Simulation summary

| formula | space group | system | theory | remark | result |
|---|---|---|---|---|---|
| Bi<sub>2</sub>Sb<sub>2</sub>Te<sub>3</sub>Se<sub>3</sub> | - | two-dimensional crystal | GGA-PBEsol | doubtful | direction-averaged hole mass m<sub>h</sub> (harmonic mean) 0.276 m_0 |
| InAlS<sub>3</sub> | Cmc2<sub>1</sub> | - | TM | - | direction-averaged hole mass m<sub>h</sub> (harmonic mean) 1.047 m_0 |
| AcZn<sub>2</sub>VN<sub>4</sub> | I-42m | - | r²SCAN | - | direction-averaged hole mass m<sub>h</sub> (harmonic mean) 0.696 m_0 |
| KTl<sub>2</sub>AgH<sub>4</sub> | Imm2 | - | r²SCAN | - | direction-averaged hole mass m<sub>h</sub> (harmonic mean) 0.475 m_0; median energy of optical excitations 3.790 eV |
| HgSrO<sub>2</sub> | R-3m | - | GGA-PBEsol | - | direction-averaged hole mass m<sub>h</sub> (harmonic mean) 1.208 m_0 |
| ordered BeSe<sub>0.5</sub>Te<sub>0.5</sub> | I-42d | - | WC | - | direction-averaged hole mass m<sub>h</sub> (harmonic mean) 0.399 m_0 |
| ordered PbSe<sub>0.375</sub>S<sub>0.625</sub> | P2/m | - | LAK | doubtful | direction-averaged hole mass m<sub>h</sub> (harmonic mean) 0.200 m_0 |
| Ag<sub>2</sub>CuPS<sub>4</sub> | I-4 | - | HLE16 | doubtful | direction-averaged hole mass m<sub>h</sub> (harmonic mean) 1.334 m_0 |
| LuAlH<sub>6</sub> | Fm-3m | - | mTASK | doubtful | direction-averaged hole mass m<sub>h</sub> (harmonic mean) 0.829 m_0 |
| Mg<sub>6</sub>ZnHgSe<sub>6</sub>Te<sub>2</sub> | Cm | - | r2SCAN+D3(BJ) | - | direction-averaged hole mass m<sub>h</sub> (harmonic mean) 0.362 m_0 |
| Mg<sub>2</sub>HfGeO<sub>6</sub> | R3 | - | TM | doubtful: the cell isn't fully relaxed | direction-averaged hole mass m<sub>h</sub> (harmonic mean) 1.677 m_0; mixing enthalpy with respect to R-3 MgGeO<sub>3</sub> and R-3 MgHfO<sub>3</sub> 30.04 meV/atom |
| Sc<sub>4</sub>SbAs<sub>3</sub>O<sub>12</sub> | R3m | - | MS2 | doubtful | direction-averaged hole mass m<sub>h</sub> (harmonic mean) 1.844 m_0 |
| BaAu2SnS4 | I222 | - | MS0 | - | direction-averaged hole mass m<sub>h</sub> (harmonic mean) 0.683 m_0 |
| KLi<sub>2</sub>Sb | Pmmn | - | TASK | - | direction-averaged hole mass m<sub>h</sub> (harmonic mean) 0.487 m_0 |
| K2PbMoWO8 | R3m | - | GGA-PBEsol | - | direction-averaged hole mass m<sub>h</sub> (harmonic mean) 1.050 m_0; mixing enthalpy with respect to R-3m K<sub>2</sub>PbMo<sub>2</sub>O<sub>8</sub> and R-3m K<sub>2</sub>PbW<sub>2</sub>O<sub>8</sub> 0.149 meV/atom |
| 1T-tin disulfide | - | two-dimensional crystal, 2 layers thick | rev-vdW-DF2 | - | direction-averaged hole mass m<sub>h</sub> (harmonic mean) 0.441 m_0 |
| HfVO<sub>4</sub> | C2/m | - | r²SCAN | doubtful | direction-averaged hole mass m<sub>h</sub> (harmonic mean) 4.101 m_0 |
| YScVAsO8 | I-4m2 | - | revTPSS | - | direction-averaged hole mass m<sub>h</sub> (harmonic mean) 3.580 m_0; mixing enthalpy with respect to I-4m2 Y<sub>2</sub>VAsO<sub>8</sub> and I-4m2 Sc<sub>2</sub>VAsO<sub>8</sub> 27.71 meV/atom |
| CuAl2AsSe2 | I-4m2 | - | rev-vdW-DF2 | - | direction-averaged hole mass m<sub>h</sub> (harmonic mean) 0.329 m_0 |
| SrHN | I4mm | - | GGA-PBEsol | - | direction-averaged hole mass m<sub>h</sub> (harmonic mean) 0.802 m_0; polycrystalline shear modulus in the Voigt-Reuss-Hill approximation 25.01 GPa; modulus of elasticity (Hill average) 66.12 GPa; elastic stiffness constant C<sub>11</sub> 132.3 GPa; elastic stiffness constant C<sub>12</sub> 27.65 GPa |
| NbCoTe<sub>2</sub> | P3m1 | - | rVV10 | - | direction-averaged hole mass m<sub>h</sub> (harmonic mean) 2.350 m_0; polycrystalline shear modulus in the Voigt-Reuss-Hill approximation 21.79 GPa; modulus of elasticity (Hill average) 56.87 GPa; elastic stiffness constant C<sub>11</sub> 138.6 GPa; elastic stiffness constant C<sub>12</sub> 60.59 GPa |
| In3P2As | Pmm2 | - | r²SCAN | - | direction-averaged hole mass m<sub>h</sub> (harmonic mean) 0.130 m_0 |
| Be<sub>3</sub>HgTe<sub>2</sub>S<sub>2</sub> | Cmm2 | - | r2SCAN+rVV10 | - | direction-averaged hole mass m<sub>h</sub> (harmonic mean) 0.262 m_0; mixing enthalpy with respect to P-43m Be<sub>3</sub>HgTe<sub>4</sub> and P-43m Be<sub>3</sub>HgS<sub>4</sub> 77.30 meV/atom |
| Nb<sub>2</sub>Co<sub>2</sub>GaSb | I-42d | - | GGA-PBEsol | - | direction-averaged hole mass m<sub>h</sub> (harmonic mean) 0.506 m_0; polycrystalline shear modulus in the Voigt-Reuss-Hill approximation 92.49 GPa; modulus of elasticity (Hill average) 237.0 GPa; elastic stiffness constant C<sub>11</sub> 322.4 GPa; elastic stiffness constant C<sub>12</sub> 110.6 GPa |
| YScN<sub>2</sub> | I4<sub>1</sub>/amd | - | r²SCAN | - | direction-averaged hole mass m<sub>h</sub> (harmonic mean) 0.377 m_0 |
| ordered Sn<sub>1.5</sub>Si<sub>1.5</sub>N<sub>4</sub> | Cc | - | HSE | doubtful | direction-averaged hole mass m<sub>h</sub> (harmonic mean) 1.405 m_0 |
| Bi<sub>3</sub>As<sub>5</sub>Se<sub>12</sub> | Pm | - | mTASK | - | direction-averaged hole mass m<sub>h</sub> (harmonic mean) 0.849 m_0 |
| InGaSe3 | P21/m | sheet, 1 layer | GAM | - | direction-averaged hole mass m<sub>h</sub> (harmonic mean) 0.533 m_0 |
| ScZrTaO<sub>6</sub> | P4<sub>2</sub>nm | - | GGA-PBEsol | - | direction-averaged hole mass m<sub>h</sub> (harmonic mean) 2.048 m_0; polycrystalline shear modulus in the Voigt-Reuss-Hill approximation 96.38 GPa; modulus of elasticity (Hill average) 250.7 GPa; elastic stiffness constant C<sub>11</sub> 260.7 GPa; elastic stiffness constant C<sub>12</sub> 183.2 GPa |
| Mg<sub>5</sub>Zn<sub>7</sub>Ge<sub>6</sub>O<sub>24</sub> | P1 | - | GGA-PBEsol | doubtful | direction-averaged hole mass m<sub>h</sub> (harmonic mean) 4.435 m_0 |
| Ba<sub>2</sub>CaB<sub>2</sub>S<sub>6</sub> | C2/m | - | GGA-PBEsol | - | direction-averaged hole mass m<sub>h</sub> (harmonic mean) 0.646 m_0 |
| Y2Sc2AlN5 | C2/m | - | TASK | - | direction-averaged hole mass m<sub>h</sub> (harmonic mean) 0.434 m_0 |